Calculated properties

We ran HISS on RbKMoCl4Br2 [C2, No. 5] (uniaxially strained by -1.2% along [001]) and found that its largest local spin magnetic moment μ_spin is 1.569 Bohr magnetons.

When CoCu2 [P-3m1, No. 164] (under biaxial strain of -1.5% in the (0001) plane) is calculated with PBEsol+DMFT, the largest long-lived d-shell local moment in the paramagnetic state is 0.846 Bohr magnetons, the maximum equal-time d-shell moment is 1.598 Bohr magnetons and the quasi-particle mass in units of the bare band mass is 2.423.

We ran DFT (PBEsol) on NiAg2CuIn2 [P3m1] (-4.5% biaxial strain in the (0001) plane, other dimensions held) and found that its density of states within about 0.2 eV of the Fermi energy is 0.286 states/eV per atom, its strain energy per atom is 68.34 meV atom⁻¹ and its mean in-plane stress (negative in compression) is -16.96 GPa.

We ran DFT (PBEsol) on Co2Ni3Al3 [Amm2, No. 38] (external pressure of 7.5 GPa) and found that its density of states within about 0.2 eV of the Fermi energy is 0.670 states/eV per atom, its spin polarization near the Fermi level is -49.88 % and its largest local spin magnetic moment μ_spin is 0.681 Bohr magnetons.

We ran rev-vdW-DF2 on Ti6P3Se4S2 [C2/m, No. 12] and found that its density of states within about 0.4 eV of the Fermi energy is 0.407 states/eV per atom.

When TeAsBr [C2/m] (on the lattice of TeAsI) is calculated with HSE06+D3, the calculated smallest direct gap is 1.438 eV.

When WMoS4 [Pmmn] is calculated with HSE06+D3, the theoretical density is 6.350 g cm⁻³ and the average nearest-neighbour interatomic distance is 2.384 Å.

We ran DFT (PBEsol) on MgSbF5 [Immm, No. 71] and found that its shear modulus (VRH average) is 31.78 GPa, its Young's modulus E in the Hill approximation is 83.84 GPa, its ν_VRH is 0.319, its longitudinal acoustic velocity (polycrystalline average) is 5.557 km/s, its polycrystalline transverse sound velocity is 2.866 km/s and its elastic-constant Debye temperature TD is 389.3 K.

We ran rev-vdW-DF2 on SrAt2 [P-3m1, No. 164] and found that its enthalpy of formation is -1.69 eV per atom.

We ran optB86b-vdW on MgIrLi2 [P4/mmm, No. 123] and found that its relative energy E_rel (reference: I4/mmm structure) is 26.04 meV atom⁻¹.

We ran DFT (PBEsol) on ordered Si0.4Ge0.6 [R3m, No. 160] and found that its V/N is 21.5 Å³ per atom.

When ordered Ga0.5Al0.5Bi [Pmm2, No. 25] (under biaxial strain of +3% in the (001) plane) is calculated with BEEF-vdW, the mean in-plane stress (negative in compression) is 1.457 GPa.

We ran DFT (PBEsol) on T1-Mo5Si3 (uniaxially strained by +0.75% along [110]) and found that its density of states within about 0.4 eV of the Fermi energy is 0.652 states/eV per atom, its strain energy per atom is 0.874 meV atom⁻¹ and its stress along the uniaxial loading direction (positive for tension) is 2.757 GPa.

When TaTi2Mo13 [P4/mmm, No. 123] is calculated with PET-MAD-S 1.6 (machine-learned potential), the V/N is 15.8 Å³ per atom.

When PuCoC2 [Amm2, No. 38] is calculated with CHGNet 0.3.0 (machine-learned potential), the lowest optical-branch frequency at the BZ center (negative for an imaginary mode) is 113.7 cm^-1.

We ran r2SCAN meta-GGA on CaCoIn [Pnma] and found that its V/N is 20.7 Å³ per atom.